Calculated properties

Q: What does SevenNet-l3i5 (machine-learned potential) give for Pb4Sn2S2Te3Se [Cm, #8]?
A: The energy of mixing from Pb2SnSTe2 and Pb2SnSSe2 in the P3m1 structure is 3.473 meV/atom.